r²SCAN+rVV10 run on TiN(100)/KSmS2(10-14) stack finished: shortest distance across = 2.71 Å, interface dipole = 0.104 eV
r²SCAN+rVV10 run on TaP(103)/Ag3AsS4(010) stack, lattice match 2 finished: shortest distance across = 2.15 Å, interface dipole = -0.514 eV
DFT (r2SCAN) run on C14 Be2V in P6_3/mmc, No. 194 (remark: the magnetic order is undecided) finished: magnetic moment = 0.00 μB per atom
r²SCAN+rVV10 with HSE06 band edges run on film of Pt(110) on HfSiO4(101), lattice match 2 (remark: this method failed a lab check: a barrier's change between two metals on one substrate) finished: electron barrier = 4.45 eV, hole barrier = 2.84 eV
r²SCAN+rVV10 with HSE06 band edges run on CH/ZrSeS vdW heterojunction (remark: unreliable, as it has next to no gap) finished: electron barrier from the lower sheet into the upper = 3.51 eV
r²SCAN+rVV10 run on Ag(111)/V2AlC(0001) stack finished: work of separation = 3.57 J/m², shortest distance across = 2.83 Å, contact potential = -0.425 eV
r²SCAN+rVV10 run on Ag(100)/Cu2ZnSnSe4(100) stack finished: shortest distance across = 2.63 Å, interface dipole = -0.256 eV
r²SCAN+rVV10 with HSE06 band edges run on film of Cu(111) on ScAl3N4(010) [wurtzite (11-20)] (remark: this method failed a lab check: a barrier's change between two metals on one substrate) finished: electron barrier = 2.47 eV, hole barrier = 2.57 eV
r²SCAN+rVV10 run on YPt3(111)/WC(10-11) stack, lattice match 4 finished: work of separation = 3.94 J/m², shortest distance across = 2.16 Å, contact potential = 0.197 eV
r²SCAN+rVV10 with HSE06 band edges run on P-43m Cu3TaS4(100) on P4/nmm LiOH(001) finished: valence offset (film less substrate) = 2.13 eV, conduction offset (film less substrate) = -1.21 eV
DFT (r2SCAN) run on Ti on CdS(0001) finished: interface energy = -1.85 J/m²
r²SCAN+rVV10 with HSE06 band edges run on InOBr/InSe vdW heterojunction (remark: this method failed a lab check: barrier for holes) finished: hole barrier from the lower sheet into the upper = 1.48 eV
r²SCAN+rVV10 run on Ni3S2(10-11)/Ru(0001) stack, lattice match 3 finished: work of separation = 2.82 J/m², shortest distance across = 2.28 Å, contact potential = -0.334 eV
r²SCAN+rVV10 run on tetragonal BaTiO3(110)/BaSe3(100) stack finished: work of separation = 0.906 J/m², shortest distance across = 2.64 Å, interface dipole = -0.857 eV
r²SCAN+rVV10 with HSE06 band edges run on Ir(100)/ML ZrS2 junction (remark: the sheet didn't stay whole; this method failed a lab check: a barrier's change between two contacts, against spectra) finished: electron barrier = 0.744 eV, hole barrier = 1.24 eV
r²SCAN+rVV10 with HSE06 band edges run on Ba2NF(10-14)/InGaP2(001) [zincblende (100)] finished: valence offset (film less substrate) = 0.393 eV, conduction offset (film less substrate) = 0.451 eV
r²SCAN+rVV10 with HSE06 band edges run on BaTi2O5(001)/Bi2Se3O10(110) finished: valence offset (film less substrate) = 1.56 eV, conduction offset (film less substrate) = 0.434 eV
r²SCAN+rVV10 run on Ti2InN(0001)/Si3Ge(112) [diamond structure (110)] stack finished: shortest distance across = 2.43 Å, interface dipole = 0.300 eV
r²SCAN+rVV10 with HSE06 band edges run on SiO2(110) (I-42d)/hexagonal BN(0001), lattice match 2 finished: valence offset (film less substrate) = -2.95 eV, conduction offset (film less substrate) = -0.641 eV
r²SCAN+rVV10 run on ZnGeO3(0001)/InP(111)B stack finished: work of separation = 1.25 J/m², shortest distance across = 2.06 Å, interface dipole = 0.294 eV
r²SCAN+rVV10 run on SrIn2P2(0001)/SrF2(111) stack, lattice match 3 finished: work of separation = 0.495 J/m², shortest distance across = 2.20 Å, interface dipole = 1.44 eV
r²SCAN+rVV10 with HSE06 band edges run on MgCl2/WTeSe vdW heterojunction finished: electron barrier from the lower sheet into the upper = 2.11 eV
r²SCAN+rVV10 run on hexagonal MoTe2(0001)/RbLaO2(0001) stack finished: work of separation = 0.323 J/m², shortest distance across = 3.84 Å, interface dipole = 2.69 eV
r²SCAN+rVV10 run on Hf(0001)/SiGe(110) stack (remark: this method failed a lab check: work of separation) finished: work of separation = 3.49 J/m²